First-principles data

GeC [R-3m] (-1.5% biaxial strain parallel to (0001)) was studied in WC, where its theoretical band gap Eg equals 0.3 eV. Within PBEsol, ZnGaAlO4 [I-4] is found to have an atomic volume of 12 A^3/atom. CdCu2GeSe3Te [Cm] was studied in PBEsol, where its atomic volume equals 24 A^3/atom. Bi2Te2O7 [C2/m] (-1% uniaxial strain along [100]) was studied in r2SCAN, where its strain energy per atom equals 0.506 meV atom⁻¹ and its applied uniaxial stress (σ > 0 for tension) equals -0.947 GPa. Within PET-OMAD-S (machine-learned potential), Ti3GaB [Cmcm] is found to have a G_VRH of 76.83 GPa, a Hill Young's modulus EH of 191.6 GPa, a highest Gamma-point phonon wavenumber of the calculated cell of 620.6 cm⁻¹, a Voigt-Reuss-Hill Poisson ratio ν_VRH of 0.247, a vL (polycrystal) of 6.668 km s⁻¹ and a polycrystalline transverse sound velocity of 3.864 km s⁻¹. Within optB88-vdW, Cs2H2FI3 [Fmm2] is found to have a lowest zone-centre optic mode frequency (negative when imaginary) of -38.79 cm⁻¹. TlCs4F5 [I4] was studied in r2SCAN+D4, where its conduction-band effective mass equals 1.59 m_e. Cs6H4IBr [C2/m] was studied in r2SCAN, where its conduction-band effective mass equals 0.52 m_e. AlMoNb [Imma] was studied in PBEsol (remark: without LO-TO splitting), where its highest phonon wavenumber at q = 0 (without LO–TO splitting) equals 514 cm⁻¹. Within PBEsol, TiRhBi [F-43m] is found to have a mean long-wavelength refractive index of 4.669 and a ne − no of 0.000. Cd2MgBeTe4 [Cm] was studied in PET-OMAD-S (machine-learned potential), where its atomic volume equals 31 A^3/atom. AgHg2AlSe4 [I-42m] was studied in r2SCAN, where its lowest zone-centre optic mode frequency (negative when imaginary) equals 19.21 cm⁻¹. AgInGeTe2S2 [C2] was studied in LC-ωPBE (remark: doubtful: it includes the strain energy of another functional's geometry), where its excess enthalpy over a mechanical mixture of I-4 AgInGeS4 and I-4 AgInGeTe4 equals 20.33 meV atom⁻¹. Within PBEsol, half-Heusler BiRhZr is found to have an elastic constant C44 of 55.55 GPa, a Voigt-Reuss-Hill Poisson ratio ν_VRH of 0.318, a vL (polycrystal) of 4.522 km s⁻¹, a polycrystalline transverse sound velocity of 2.338 km s⁻¹ and a Debye characteristic temperature from elastic data of 280.5 K. Within MACE-MPA-0 (machine-learned potential), Al2ZnCu2Se5 [Cm] is found to have a ΔHf of -0.6 eV atom⁻¹. Bi2Sr2O7 [Imma] (-0.5% biaxial strain parallel to (010)) was studied in PBEsol, where its lowest zone-centre optic mode frequency (negative when imaginary) equals 37.24 cm⁻¹.